Calculated properties

Cs6K4Pd3Pt2C10 (space group C2/m)
functional: r²SCAN
density: 4.36 g/cm³
energy above competing phases: 10 meV/atom

double perovskite Sr2FeMoO6 (space group I4/m)
functional: r²SCAN
density: 5.73 g/cm³
energy above competing phases: -8 meV/atom
cohesive energy: 5.69 eV/atom
states at Fermi level: 0.17 per eV per atom
lab value: density = 5714 kg/m³, or 5.714 g/cm³ (tetragonal double perovskite)

LiScPt (space group Cmcm)
functional: BEEF-vdW
density: 7.82 g/cm³
states at Fermi level: 0.54 per eV per atom

Pt2Ag (space group P6_3/mmc)
functional: r²SCAN
density: 17.48 g/cm³
energy above competing phases: 35 meV/atom
cohesive energy: 4.76 eV/atom
states at Fermi level: 0.86 per eV per atom

RbZnBrCl2 (space group Pnma)
functional: r²SCAN+rVV10
density: 3.45 g/cm³
energy above competing phases: 21 meV/atom
cohesive energy: 3.00 eV/atom

V2Mo3O14 (space group P2/c)
functional: r²SCAN+U
density: 3.80 g/cm³
energy above competing phases: 40 meV/atom

CuAuInAlTe4 (space group I-4)
functional: r²SCAN
density: 6.29 g/cm³
cohesive energy: 3.15 eV/atom

Li3Mn3Sn2 (space group P-3m1)
functional: r²SCAN
density: 5.05 g/cm³
energy above competing phases: 59 meV/atom
cohesive energy: 2.83 eV/atom
states at Fermi level: 0.28 per eV per atom